Calculated properties

1. TiPdSi (titanium palladium silicide) (space group Pnma): r²SCAN formation enthalpy -0.88 eV atom⁻¹
2. Nb₆Mo₆Pb₂SiGe (space group R3): vdW-DF3-opt1 (remark: doubtful: it includes the strain energy of another functional's geometry) formation enthalpy -0.06 eV atom⁻¹
3. CuAgSnS₂Se (space group P2₁): TM (remark: doubtful: it includes the strain energy of another functional's geometry) formation enthalpy -0.23 eV atom⁻¹
4. intermetallic V₈Co₃Pd₉ (space group Cm): PBEsol (remark: doubtful) formation enthalpy -0.16 eV atom⁻¹
5. La₂Cu₄As₃P (space group Amm2): PBEsol formation enthalpy -0.71 eV atom⁻¹
6. Hf₂PtSe₃Te₃ (space group Cm), 2D sheet, 1-layer: r2SCAN+D3(BJ)+SOC (remark: doubtful: it includes the strain energy of another functional's geometry) formation enthalpy -0.85 eV atom⁻¹
7. platinum digermanide (space group P2₁/c): HSE06 (remark: doubtful: it includes the strain energy of another functional's geometry) formation enthalpy -0.39 eV atom⁻¹
8. BaRuPtO6 (space group P312): PBEsol formation enthalpy -1.32 eV atom⁻¹
9. Cs₆AgAu₃I₂ (cesium silver gold iodide) (space group C2): WC (remark: doubtful: it includes the strain energy of another functional's geometry) formation enthalpy -0.59 eV atom⁻¹
10. La₃NPBi (space group P2₁/m): vdW-DF-cx (remark: doubtful: it includes the strain energy of another functional's geometry) formation enthalpy -1.34 eV atom⁻¹
11. BeCdSi2P4 (space group I-4): HSE06 formation enthalpy -0.30 eV atom⁻¹
12. ZrReSe₄ (zirconium rhenium selenide) (space group C2/m), 2D sheet, 1-layer: MACE-MPA-0 (machine-learned potential) (remark: doubtful: it includes the strain energy of another functional's geometry) formation enthalpy -0.72 eV atom⁻¹
13. intermetallic SrScSn (space group P4/nmm): LDA (remark: doubtful: it includes the strain energy of another functional's geometry) formation enthalpy -0.60 eV atom⁻¹
14. Fe2CoPd (space group P4/mmm): SevenNet-l3i5 (machine-learned potential) formation enthalpy -0.09 eV atom⁻¹
15. Pd6NiIn5 (space group Immm): r2SCAN+rVV10 formation enthalpy -0.48 eV atom⁻¹
16. intermetallic TaPd₂Au₆ (space group C2/m): r²SCAN formation enthalpy -0.13 eV atom⁻¹
17. intermetallic Sc₄HfCu₅ (space group P4/mmm): HSE06 (remark: doubtful: it includes the strain energy of another functional's geometry) formation enthalpy -0.22 eV atom⁻¹
18. Bi₂In₂Te₅S (space group Pm): LDA formation enthalpy -0.27 eV atom⁻¹
19. Sc4AsSe4 (space group I4/m): MACE-MPA-0 (machine-learned potential) formation enthalpy -1.59 eV atom⁻¹
20. ScZrCoGe₂ (scandium zirconium cobalt germanide) (space group C2/m): PET-OMat-S (machine-learned potential) formation enthalpy -0.74 eV atom⁻¹
21. CaBSi (space group P6̄m2): HSE06 (remark: doubtful: it includes the strain energy of another functional's geometry) formation enthalpy -0.34 eV atom⁻¹
22. Sc₂GaAlAs₄ (scandium gallium aluminum arsenide) (space group Amm2): SevenNet-l3i5 (machine-learned potential) formation enthalpy -0.57 eV atom⁻¹
23. ZrTi₃Fe₄H₄ (zirconium titanium iron hydride) (space group Fmm2): r2SCAN+rVV10 (remark: doubtful: a missing or small moment may come from starting with too little spin, or none) formation enthalpy -0.17 eV atom⁻¹
24. In₂GaAl₂BAs₆ (space group Cm): HSE06 formation enthalpy -0.31 eV atom⁻¹
25. tin(II) bromide (space group P6₃/m): r2SCAN+SOC (remark: doubtful: it includes the strain energy of another functional's geometry) formation enthalpy -0.94 eV atom⁻¹; vs observed: SnBr2 (Pnma): formation enthalpy -63.6 kcal/mol (single crystal, 298 K)
26. intermetallic Ca₄IrPt (space group C2/c): LDA (remark: doubtful: it includes the strain energy of another functional's geometry) formation enthalpy -0.54 eV atom⁻¹
27. MgZrPdCu (space group F-43m): PBEsol formation enthalpy -0.42 eV atom⁻¹
28. Mg3Al2SiO8 (space group Cm): HSE06 formation enthalpy -2.82 eV atom⁻¹
29. intermetallic Sr₃CaAg₈Al₈ (space group I4mm): r²SCAN formation enthalpy -0.25 eV atom⁻¹
30. Ga₂Al₃As₄Sb (space group Imm2): PBEsol formation enthalpy -0.31 eV atom⁻¹
31. Cd₂ZnS₃ (cadmium zinc sulfide) (space group Cc): TM (remark: doubtful: it includes the strain energy of another functional's geometry) formation enthalpy -0.65 eV atom⁻¹
32. intermetallic Ag₉Cu (space group P2/m): r²SCAN formation enthalpy 0.04 eV atom⁻¹